[optB88-vdW on rev-vdW-DF2 geometries] clean Ru(0001), ordered monolayer of the thiol C6H6S (R-SH → RS* + ½ H2, R = phenyl), Γ = 4.54 molecules nm⁻², 2/cell (remark: not checked against measurements): grafting energy per molecule from the vapour onto the ungrafted surface (favourable when negative) = -2.42 eV
[transition-state theory with Eckart tunneling on r2SCAN-D4//ωB97X-D3(BJ)] gas-phase reaction MoOCl4 + Si(CH3)(OSiH3)3 → MoO(CH3)Cl3 + SiCl(OSiH3)3, second reactant: a molecular model of a methyl; surface modeled: a low-k organosilicate (remark: not checked against measurements): log10(k_∞/cm³ molecule⁻¹ s⁻¹) at 100 °C = -41.9, log10(k_∞/cm³ molecule⁻¹ s⁻¹) at 200 °C = -36.5, log10(k_∞/cm³ molecule⁻¹ s⁻¹) at 300 °C = -33.0, log10(k_∞/cm³ molecule⁻¹ s⁻¹) at 400 °C = -30.5
[LAK on r2SCAN geometries] amorphous In-Ga-Zn oxide (In:Ga:Zn = 4:1:1), In atom (bonded to 6 O; to 5 O without the defect; 3.98 Å from the defect) at an O vacancy holding two H (charge 0; as two H on metals; the missing O was bonded to 4 In; nearest metals In at 2.2 Å, In at 2.2 Å, In at 2.2 Å, In at 2.3 Å and In at 3.7 Å) (remark: such values missed their lab check, which had only other elements; a learned potential made the glass; includes a lasting rearrangement of the glass): ¹¹⁵In nuclear quadrupole coupling constant (C_Q) = -178 MHz
[TASK] substitutional aluminum (Al_Zn) near the interface in an amorphous Al2O3-on-InGaZn4O7 stack, both layers amorphous, depth in a-InGaZn4O7 = 6.7 Å, relative to interface 1 (remark: one site in one model; shallow levels aren't counted): stable charge state across the a-InGaZn4O7 band gap = 1 e
[CCSD(T)//ωB97X-D3(BJ)] gas-phase dissociative ionization e⁻ + Hdmap → dmap + H⁺ + 2 e⁻, parent molecule: 1-dimethylamino-2-propanol, dmap: 1-dimethylamino-2-propoxyl radical: 0 K thermochemical threshold energy = 18.13 eV
[RPBE] B2 NiAl, Ga(Al) center (remark: not checked against measurements): isotropic elastic dipole (positive for lattice expansion) = 0.6 eV
[r2SCAN+rVV10//rev-vdW-DF2] CH2NC(ads) on W(110) (remark: the same calculation in rev-vdW-DF2 missed its lab check): formation energy E_f with respect to gaseous CH4, NH3 and H2 = 1.89 eV
[DD-r2SCAN] ordered Hf0.5Zr0.5O2 (Pc), Al(Zr)–Vac(O) center, chemically ordered alloy, most stable configuration at every charge state (remark: not checked against measurements): lowest eigenvalue of the elastic dipole tensor in charge state -1, with the Fermi level at the VBM (positive for lattice expansion) = -15.6 eV, intermediate principal value of the elastic dipole tensor (positive = expansive) for charge state -1, Fermi level at the VBM = -11.9 eV, most positive principal value of the elastic dipole tensor for charge state -1, Fermi level pinned at the VBM (positive for an expansive defect) = 0.1 eV